## AsIn<sub>5</sub>P<sub>2</sub>Sb<sub>2</sub> (Imm2)
PET-OMat-S (machine-learned potential) results
elastic Debye temperature θ<sub>D</sub>: 231.8 K

## AgInSeTe (I2<sub>1</sub>2<sub>1</sub>2<sub>1</sub>)
PET-MAD-S 1.6+D3(BJ) (machine-learned potential) results
elastic Debye temperature θ<sub>D</sub>: 157.7 K